Calculated properties

compound; space group; case; theory; remark; result
one fluorine atom on free-standing monolayer hexagonal BN with a four-atom pore made by removing one N and its three neighbours; -; -; transition-state theory on rev-vdW-DF2 on r2SCAN+rVV10 geometries; "not checked against measurements; bonds of the sheet break open; a lower site may be missing; only between two bound sites, not for getting free; leaving the opening costs more; rough, by a factor of ten or more; no tunnelling"; "log_10[k(25 °C)/s⁻¹] for crossing the sheet-penetration barrier from the site where it lands 1.7; log_10[k(400 °C)/s⁻¹] for crossing the sheet-penetration barrier from the site where it lands 7.8"
vacancy-compensated antipolar Pbca-HfO2 (12.5 cation% La, 6.25 cation% Si, 3.12% of O sites vacant); -; stress-free, one quasi-random Hf26La4Si2O62 cell; r2SCAN+rVV10; -; "mean net Bader charge of La 2.16 e; mean net Bader charge of Hf 2.72 e; mean net Bader charge of Si 3.30 e; mean net Bader charge of O -1.39 e"
layered hexagonal (held flat) AlN with Mg on 12.5% of the cation sites and Zr on 12.5% of the cation sites, with the dopants filling whole columns along c; -; stress-free, Al36Mg6Zr6N48 cell; r2SCAN+rVV10; -; "volume per cation 21.19 Å3; c/a ratio 1.281"
the second intermediate in the aqueous cleavage of the Si-N bond of Si(OSiH3)3-NHSiH3 (a cluster model of silicon oxynitride) by HF2⁻ with NH4⁺; -; "3 further explicit waters, etchant at 1 mol/L, its parts already together, associative path; at this point: adduct"; B3LYP-D4/C-PCM; -; "Si–N distance to the leaving group 1.947 Å; new Si–F bond length 1.730 Å; ∠(new bond, bond to LG) 179 degrees"
amorphous HfO2 with 2 Cl substituted for each O at 2.5 per nm², from the bare surface; -; recoil ejection of HfCl from the surface, kick along the outward normal to the group HfCl as a whole with ligands that it shared with its neighbours, which has 3 Hf-O, 3 Hf-Cl and 1 Cl-Hf bonds to the surface and whose Hf lies 3.63 Å below the highest atom, 1.19 nm² cell at 0 K; RPBE on r2SCAN geometries; "not checked against measurements; a learned potential made the glass"; ΔE for removal of neutral HfCl to infinity (all atoms frozen) 16.76 eV
wurtzite GaN; -; complex formed by a Mn-for-Ga substitution and a F-for-N substitution, charge +2, spin 2, about Cs symmetry, nucleus: Mn with 3 N at 1.90 to 1.92 Å and 1 F at 2.29 Å, part of the defect and with the most spin; r2SCAN on HSE06 geometries; -; Voronoi atomic spin population ρ 3.779 electrons
a-InZnO (In:Zn = 1:5); -; "O atom (neighbours Zn at 1.93 Å (which has 4 O), Zn at 1.97 Å (4 O), Zn at 2.03 Å (4 O), In at 2.14 Å (5 O); 2.63 Å from the defect) at interstitial H (charge -1; as H on metal; nearest metals In at 1.8 Å, Zn at 1.8 Å, Zn at 2.8 Å, Zn at 2.9 Å and Zn at 3.0 Å)"; LAK on r2SCAN geometries; "such values missed their lab check; a learned potential made the glass; usually not the lowest form at this charge; the sign means little, as η is near 1"; "¹⁷O NMR quadrupolar coupling parameter C_Q -1.34 MHz; quadrupole asymmetry parameter η 0.98"
planar-constrained hexagonal h-AlN with 8.33% of the cations replaced by Mg and 8.33% by Hf; -; clamped to the wurtzite phase's (0001) plane at 0% biaxial strain, one quasi-random Al40Mg4Hf4N48 cell; DFT (LDA); not checked against measurements; energy relative to the wurtzite film 292.3 meV per formula unit
cubic B1 N1; F-43m, no. 216; B knock-on, bonded to 4 N, 184-atom cell at 0 K, kicked along [0.27 -0.77 1], 48° from pointing at a bonded neighbour, on a line that passes 0.6 Å from the B atom 2.5 Å ahead, one trajectory after a recoil of 117 eV; r2SCAN molecular dynamics; -; "recoil atom kinetic energy after 23.05 fs 11.79 eV; recoil atom kinetic energy after 34.4 fs 3.19 eV; recoil atom kinetic energy after 51.1 fs 0.33 eV; recoil atom kinetic energy after 76.34 fs 1.25 eV; recoil atom kinetic energy after 114.18 fs 0.51 eV; recoil atom kinetic energy after 172.81 fs 0.43 eV"
otherwise H-terminated Si(111); -; "band of the rock of GeH3 bonded to Si (mixed with the motion of the slab's own bonds; 4 modes per cell) at the reacting site after the step Ge2H6(g) → GeH3* + GeH3* (at two neighbouring top atoms (bare Si and bare Si)), 1.2 nm² cell"; DFT-PBEsol; "the product may have lower forms; less sure, as it couples to atoms that were held"; harmonic band position averaged over modes with intensities as weights 452 cm^-1
gas-phase dissociative electron attachment e⁻ + Ti(CH2tBu)Cl3 → TiCl3 + CH2tBu⁻; -; -; B2GP-PLYP-D3(BJ)//ωB97X-D3(BJ); not checked against measurements; thermodynamic energy threshold E_thr at 0 K 2.28 eV
fluorinated bixbyite In2O3(111), with 3.4 bridging F per nm²; -; "C atom (in C5H7O2; bonded to 3 H and C; one of 2 alike) of reacted acetylacetone (enol) (split into C5H7O2 (on In) and H (on O)), coverage 0.56 per nm²"; r2SCAN+rVV10; other products may be lower; "smallest bonded C–H distance 1.09 Å; distance from C to its farthest bonded H neighbor 1.10 Å; internuclear distance of the carbon-carbon bond 1.50 Å; height relative to the topmost heavy atom of the surface before adsorption 1.9 Å"